Computed values

| Formula | Space group | System | Functional | Remark | Result |
|---|---|---|---|---|---|
| tetragonal La2AuAl7 | P4mm, #99 | V_Au (q = 0), 40-atom simulation cell, with respect to the elemental phases | SevenNet-0 (machine-learned potential) | - | formation energy 1.96 eV |
| orthorhombic Fe2ZrO5 | Cmcm, #63 | V_O (q = 0) (next to 2 Fe and 2 Zr), periodic cell with 48 atoms | r2SCAN | doubtful | highest spin magnetic moment among all atomic sites 3.974 Bohr magnetons |
| rhombohedral Sn3Ge2SiN8 | R3m, #160 | V_N (q = 0) (site 4 of 4), periodic cell with 56 atoms | HSE06 | - | theoretical largest spacing between adjacent energy levels near the Fermi level 0.882 eV; theoretical electronic gap between occupied and empty levels 0.159 eV; highest spin magnetic moment among all atomic sites 0.117 Bohr magnetons |
| LaPd2Sb2 | Cmme | Hf substituting for La, 1 in 6 | r2SCAN | - | density of states N(E) averaged over approximately EF ± 0.4 eV 0.391 states/eV per atom |
| V4C2Si | Cmcm | neutral Si vacancy, 42-atom cell, from the pure elements | HSE06 | doubtful: it includes the strain energy of another functional's geometry | formation energy 2.33 eV |
| trigonal TaMoSiC3 | P3m1, #156 | - | r2SCAN | - | density of states N(E) averaged over approximately EF ± 0.4 eV 0.451 states/eV per atom |
| monoclinic TiNb2WC2 | Pm, #6 | V_C (q = 0) (next to 2 Nb, 1 Ti and 3 W), periodic cell with 24 atoms | PBEsol | - | density of states N(E) averaged over approximately EF ± 0.4 eV 0.669 states/eV per atom |
| tetragonal Ti4Ru5Al | P4/mmm, #123 | - | vdW-DF3-opt1 | doubtful: it includes the strain energy of another functional's geometry | ΔEf -0.78 eV atom⁻¹ |
| Ru4RhNi | P3m1 | (11-20) surface, 6.7 Å film | PBEsol | - | density of states N(E) averaged over approximately EF ± 0.2 eV 1.456 states/eV per atom |
| trigonal TiSn3S8 | P-3m1, #164 | Se_S (site 3 of 4), 1/24 substitution | r2SCAN+rVV10 | - | theoretical largest spacing between adjacent energy levels near the Fermi level 0.726 eV; theoretical electronic gap between occupied and empty levels 0.726 eV |
| GaAl2N3 | I-4m2 | (100) surface, 9.4 Å film | HSE06 | - | valence band maximum below the vacuum level 6.41 eV |
| monoclinic W5Cr | C2/m, #12 | - | LDA | - | density of states N(E) averaged over approximately EF ± 0.2 eV 0.558 states/eV per atom |
| orthorhombic SnSi4C3Ge2 | Imm2, #44 | nanosheet, 1L nanosheet | rev-vdW-DF2 | doubtful | workfunction 5.00 eV |
| monoclinic yttrium niobate (YNbO4) | P2/c, #13 | (010)-oriented surface, 5.4 Å thick | HSE06 | - | mean NN distance 1.893 angstrom; separation of the film's two opposite outermost atomic planes 4.659 angstrom; minimum atomic pair distance r_min 1.825 angstrom |
| (110) Heusler Rh2CuSn surface | - | 4.3 Å thick | r2SCAN | - | surface energy 1.72 J m⁻² |
| (11-20) trigonal CsGeSbBr6 surface | P312, #149 | 7.2 Å thick | PBEsol | - | valence band maximum below the vacuum level 6.21 eV |
| Ti3PtO | I4/mcm | neutral Ti vacancy (14-fold site), 40-atom cell | PBEsol | - | density of states N(E) averaged over approximately EF ± 0.4 eV 0.866 states/eV per atom |
| orthorhombic Ga7PAs2Sb4 | Imm2, #44 | - | HSE06 | - | theoretical largest spacing between adjacent energy levels near the Fermi level 0.781 eV; theoretical electronic gap between occupied and empty levels 0.781 eV |
| trigonal Ta2WMoSe8 | P3m1, #156 | S_Se (site 1 of 8), 1/24 substitution | rVV10 | - | substitutional energy -0.69 eV |
| scheelite-type barium tungstate | I4_1/a, #88 | Ge_W, doped with 12.5% germanium | r2SCAN | - | net μ_spin per cell 2 Bohr magnetons; highest spin magnetic moment among all atomic sites 0.416 Bohr magnetons |
| hexagonal Nb4InGaB2 | P-6m2, #187 | Hg_Ga, 1/4 substitution | r2SCAN+SOC | - | substitutional energy 0.96 eV |
| tetragonal Rh3Cu4 | I4/mmm, #139 | - | r2SCAN+SOC | - | density of states N(E) averaged over approximately EF ± 0.4 eV 0.942 states/eV per atom |
| monoclinic La6SbBi5 | C2/m, #12 | As_Bi (site 1 of 3), 1/15 substitution | SG4 | - | density of states N(E) averaged over approximately EF ± 0.4 eV 0.221 states/eV per atom |
| tetragonal Ni4Pt4Cu | I4/mmm, #139 | - | r2SCAN | - | degree of spin polarisation around EF -56.28 %; highest spin magnetic moment among all atomic sites 0.881 Bohr magnetons; alloy formation enthalpy from the I4/mmm parent compounds Ni8Cu and Pt8Cu -41.92 meV per atom |
| Nb2Co7 | - | slab cut parallel to the (001) plane, ≈12-Å-thick layer | HSE06 | - | magnetic moment 1.19 Bohr magnetons per atom |
| rhombohedral In2Ga2PSb3 | R-3m, #166 | V_In (q = 0), 32-atom simulation cell, with respect to the elemental phases | r2SCAN | doubtful | formation energy 1.13 eV |
| monoclinic Ti10BC5Si4 | P2/m, #10 | - | rMS-RPBEl | doubtful: it includes the strain energy of another functional's geometry | alloy formation enthalpy from the R-3m parent compounds Ti5C3Si2 and Ti5B3Si2 -5.283 meV per atom |
| tetragonal FrTl2Cl3 | I4/mmm, #139 | V_Fr (q = 0), periodic cell with 30 atoms | r2SCAN | - | mean radial shift ⟨Δr⟩ of the defect's first neighbours (negative if inward) -0.079 angstrom; largest displacement of a host atom 0.218 angstrom |
| CoPd3Ni4 | I4/mmm | - | HSE06 | doubtful: it includes the strain energy of another functional's geometry | ΔEf -0.17 eV atom⁻¹ |
| Ba4Sn3TeS12 | Pm | - | HSEsol | - | strong optical absorption onset E_onset at 10 μm⁻¹ 2.352 eV; refractive index at a wavelength of 193 nm 2.297; extinction coefficient at 193 nm 2.424 |
| (100) tetragonal LiSrBi surface | P4/nmm, #129 | 7.2 Å thick | r2SCAN | - | conduction band minimum below the vacuum level 2.36 eV |
| monoclinic TaNbO5 | P2/m, #10 | Nb_i (q = 0), periodic cell with 28 atoms | HSE06 | - | theoretical largest spacing between adjacent energy levels near the Fermi level 1.394 eV; theoretical electronic gap between occupied and empty levels 0.000 eV |